Computed values

formula & space group & system & method & result \\
\hline
Ag6Mo & Fm-3m & uniaxial strain ∥ [111]: -0.5% & MACE-MPA-0 (machine-learned potential) & strain-induced change in total energy 0.168 meV/atom; axial stress under uniaxial loading (tensile positive) -0.549 GPa \\
SnGeTe2 & C2/m & +1.5% biaxial strain in the (100) plane & PET-MAD-S 1.6 (machine-learned potential) & strain-induced change in total energy 2.168 meV/atom; average of the two in-plane principal stresses (tension taken as positive) 0.755 GPa \\